double perovskite La2NiMnO6 (P2_1/c, No. 14); r2SCAN meta-GGA; average volume per atom: 12 Å³/atom
Ni2Sb3Te (Pm, No. 6); r²SCAN+rVV10; ΔH_f: -0.2 eV/atom
ScTi2W (Fm-3m); r2SCAN meta-GGA; net magnetization: 0.0 Bohr magnetons per atom
Gd2Sn2O7 (Fd-3m, No. 227); r2SCAN meta-GGA; G: 99 GPa; Young's modulus: 251 GPa
Hg2CdTeSe2 (Cmc2_1, No. 36); r²SCAN+rVV10; B_0: 49 GPa
AgHgSI (P212121); HSE06 hybrid DFT; drain-induced barrier lowering (DIBL) of the n-channel transistor: 69 mV/V; electron mobility μ_e in the channel direction: 53.7 cm²/Vs; channel electron scattering rate Γ_POP due to polar optical phonons: 144.2 per ps; inverse subthreshold slope of the n-channel FET: 72 mV per decade
Ba3AlSb3 (Cmce, No. 64), (001) face; r²SCAN+rVV10; surface energy per unit area: 0.4 J/m^2
Li4NCl (R-3m, No. 166); HSE06 hybrid DFT; ΔH_f: -0.9 eV/atom
Hf6Sn2As (P-62m, No. 189); r2SCAN meta-GGA; average volume per atom: 21 Å³/atom
Ti2AlC MAX phase (P6_3/mmc, No. 194); DFT (PBEsol); electrical resistivity at 300 K: 11 μΩ-cm [observed: resistivity 36 μΩ cm (211 MAX phase, 300 K)]
SrYCuTe3 (Cmcm, No. 63), (011) face; r²SCAN+rVV10; surface energy per unit area: 0.5 J/m^2
Na3GaS3 (P2_1/c, No. 14); r2SCAN meta-GGA; static k value: 9
Sr4RuPd (C2/c, No. 15); r2SCAN meta-GGA; degree of current spin polarization (negative when minority-spin dominated): 12 %; lowest Drude plasma frequency in any crystal direction: 1.52 eV; highest Drude plasma frequency along any direction: 2.94 eV; ρλ product: 39.1 10⁻¹⁶ Ω m²; ρ × λ (best axis): 22.0 10⁻¹⁶ Ω m²; ρ_0λ along the worst transport axis: 74.5 10⁻¹⁶ Ω m²
cristobalite-type BPO4 (I-4, No. 82); r2SCAN meta-GGA; mass density: 2.79 g cm⁻³; E_hull (compound itself excluded from the hull): -180 meV atom⁻¹; cohesive energy per atom: 5.94 eV/atom [observed: density 2.81 g/cm³]
TaMoBeB (Amm2, No. 38); r2SCAN meta-GGA; net magnetization: 0.0 Bohr magnetons per atom
Pb4SnTeS4 (R3m, No. 160); Boltzmann equation in r²SCAN+rVV10; average phonon linewidth-to-frequency ratio at 300 K from the Boltzmann transport equation with r2SCAN: 12.20 %
Cu2CdGeTe2Se2 (C2, No. 5); r2SCAN meta-GGA; r2SCAN phonon thermal conductivity in the a direction at 300 K from Boltzmann transport theory: 3.64 W/(m·K); lattice thermal conductivity along the b axis at 300 K (BTE, r2SCAN): 3.86 W/(m·K); κ_L along c at 300 K (r2SCAN-BTE): 4.22 W/(m·K); phonon MFP at 50% of cumulative κ_L at 300 K from the Boltzmann transport equation with r2SCAN: 114.5 nm; lattice contribution to the thermal conductivity at 300 K (directional average, single isotope per element, r2SCAN + BTE): 3.91 W/(m·K); four-phonon contribution to the total scattering rate of heat-carrying phonons at 300 K (BTE, r2SCAN): 14.7 %
Zr6CN3 (R3, No. 146), (10-11) face; r²SCAN+rVV10; surface energy per unit area: 2.5 J/m^2
Ba2In2O5 (Ima2, No. 46); r²SCAN, without spin-orbit coupling, over all directions; electron band mass: 0.29 m_0
Li5F2 (R-3m, No. 166), (0001) face; r²SCAN+rVV10 (remark: perhaps lowered by a distortion); surface energy per unit area: 0.9 J/m^2
SrHf(BO3)2 (R-3), (10-14) surface; r2SCAN meta-GGA; surface energy per unit area: 0.9 J/m^2
Cu2MgSiSe4 (Pmn21), (120) surface; r²SCAN+rVV10; surface energy per unit area: 0.4 J/m^2
Sc3VO (P4/mmm, No. 123); r2SCAN meta-GGA; width of the photon-energy range with indefinite permittivity: 0.00 eV; chroma C*: 2; L* value: 74; colour coordinate a*: 2; b* color value (+ yellow, − blue): 2; lowest principal plasma energy: 1.32 eV
TiIn (P4/mmm, No. 123); r2SCAN meta-GGA; mass density: 6.98 g cm⁻³; E_hull (compound itself excluded from the hull): -25 meV atom⁻¹; cohesive energy per atom: 3.80 eV/atom; density of states at the Fermi energy: 0.38 per eV per atom